Simulation summary

With SevenNet-0 (machine-learned potential), we obtain for monoclinic Ga4Au2Sc3 [No. 12] (remark: without LO-TO splitting) a highest-frequency Γ mode without LO–TO splitting of 215 cm⁻¹.

With PET-MAD-S 1.6 (machine-learned potential), we obtain for SnPb2STe2 [Imm2] (remark: without LO-TO splitting) a highest-frequency Γ mode without LO–TO splitting of 149 cm⁻¹.

With MACE-MPA-0 (machine-learned potential), we obtain for orthorhombic ordered Hf0.125Zr0.875 [No. 71] (remark: without LO-TO splitting) a highest-frequency Γ mode without LO–TO splitting of 135 cm⁻¹.

Calculations on SnTe2 [P-3m1] with GGA-PBEsol (remark: without LO-TO splitting) yield a highest-frequency Γ mode without LO–TO splitting of 147 cm⁻¹.